Calculated properties

* amorphous HfO2 with no terminating surface groups, bis(cyclopentadienyl)ruthenium adsorbed, 1.19 nm² supercell: HSE06-D3(BJ)//r2SCAN+rVV10 (remark: not checked against measurements; one patch of a glass that a learned potential made) molecular adsorption energy (negative if bound) -1.29 eV
* TiN(111), with a full layer of NH in the places of the next N, tricarbonyl(trimethylenemethane)ruthenium adsorbed, 0.93 nm² cell: optB88-vdW//r2SCAN+rVV10 (remark: not checked against measurements) molecular adsorption energy (negative if bound) -0.58 eV
* amorphous SiO2 surface with an OH density of 4.1 nm⁻², TiBr4 adsorbed on a full inhibitor layer of (dimethylamino)trimethylsilane (bound by SiMe3(NMe2) + H* → SiC3H9* + C2H7N; 2.8 per nm²), 1.45 nm² supercell: HSE06-D3(BJ)//r2SCAN+rVV10 (remark: not checked against measurements; one patch of a glass that a learned potential made; the slab has a lower form) molecular adsorption energy (negative if bound) -0.68 eV